{"compound": "Ag3In2GaSe6", "space_group": "C2/m", "method": "PBEsol", "mean interatomic distance between indium and its 6 nearest neighbouring atoms [Å]": 2.779, "mean interatomic distance between gallium and its 6 nearest neighbouring atoms [Å]": 2.655}
{"compound": "Sc-Hf-Ru compound Sc₂HfRu₃", "space_group": "#123", "system": "(101) facet, 12.1-Å-thick slab", "method": "rev-vdW-DF2", "remark": "doubtful: it includes the strain energy of another functional's geometry", "surface energy σ [J/m2]": 2.57}
{"compound": "Hf-Zr-Cu compound Hf₅ZrCu₁₀", "space_group": "#107", "method": "r²SCAN", "mass density [g/cm3]": 10.96, "mean nearest-neighbor separation [Å]": 2.659, "lattice parameter a [Å]": 4.575, "unit-cell parameter c [Å]": 23.44, "mean interatomic distance between zirconium and its 9 nearest neighbouring atoms [Å]": 2.807, "mean interatomic distance between hafnium and its 9 nearest neighbouring atoms [Å]": 2.751}
{"compound": "Ir-Ga compound Ir₂Ga", "space_group": "#10", "system": "substitutional rhodium on the iridium site (next to 6 Ga and 7 Ir), site fraction 1/16", "method": "HSE06", "ΔE_sub [eV]": -0.54}
{"compound": "Pt (platinum)", "system": "(001) facet, 9.8-Å-thick slab", "method": "r²SCAN+SOC", "mean density of states in a window of roughly ±0.2 eV centred on E_F [states/eV per atom]": 1.578}
{"compound": "V-Mo-Mn compound V₆Mo₂Mn", "space_group": "#12", "system": "(010) facet, 8.5-Å-thick slab", "method": "WC", "remark": "doubtful: it includes the strain energy of another functional's geometry", "surface energy σ [J/m2]": 3.01}
{"compound": "Y2ScGa6", "space_group": "P6/mmm", "system": "(10-10) surface, 6.3 Å film", "method": "LDA", "remark": "doubtful: it includes the strain energy of another functional's geometry", "surface energy σ [J/m2]": 1.42}
{"compound": "Sc-Au compound ScAu₅", "space_group": "#189", "system": "(101̄0) facet, 13.0-Å-thick slab", "method": "PBEsol", "mean density of states in a window of roughly ±0.2 eV centred on E_F [states/eV per atom]": 0.480}